When Rh2Zr3Sc2 in C2/m, monoclinic is calculated with r2SCAN meta-GGA, the unscreened plasma energy of the conduction electrons is 2.73 eV, the lowest principal unscreened plasma frequency is 2.23 eV, the position of the lowest plasmon resonance is 13.30 eV, the plasmonic figure of merit −ε′/ε″ at 633 nm is 0.06, the solar absorptivity of the opaque material is 41 % and the luminous transmittance of a 10 nm thick film is 23 %.